{"formula": "MoTlLiO4", "sg": "R3, #146", "xc": "r2SCAN, of the electrons alone, at long wavelengths", "refractive index": 1.799, "birefringence": 0.029}
{"formula": "WOI4", "sg": "I4/m", "xc": "r2SCAN+rVV10", "energy of formation [eV per atom]": -0.65}
{"formula": "TaGaCa2O6", "sg": "P2_1/c, #14", "case": "temperature: 300, grain: 20", "xc": "DFT (r2SCAN)", "lattice thermal conductivity in its best direction at 300 K by the Boltzmann equation in r2SCAN [W/(m K)]": 5.94, "mean lattice thermal conductivity with one isotope of each element at 300 K by the Boltzmann equation in r2SCAN [W/(m K)]": 5.62, "share of the heat-carrying phonons' scattering that is by four-phonon collisions at 300 K by the Boltzmann equation in r2SCAN [%]": 6, "free path beyond which half of the heat is carried at 300 K by the Boltzmann equation in r2SCAN [nm]": 32.7}
{"formula": "Y3InH4", "sg": "P4/mmm", "xc": "DFT (r2SCAN)", "volume [Å³ per atom]": 15.3}
{"formula": "BeYbRb2I6", "sg": "Cmc2_1, #36", "xc": "DFT (r2SCAN)", "volume [Å³ per atom]": 44.2}
{"formula": "In2ScLiBr6", "sg": "Fm-3m, #225", "xc": "hybrid DFT (HSE06)", "calculated band gap [eV]": 3.96}
{"formula": "NbMo2Ge", "sg": "P42/mmc", "xc": "DFT (r2SCAN)", "volume [Å³ per atom]": 15.6}
{"formula": "Cu3TaTe2S2", "sg": "Cmm2", "case": "gap: HSE06", "xc": "the Bethe-Salpeter equation (on r2SCAN's bands)", "binding energy of the lowest singlet exciton by the Bethe-Salpeter equation [eV]": 0.195, "height of the first bright exciton above the lowest singlet [meV]": 129}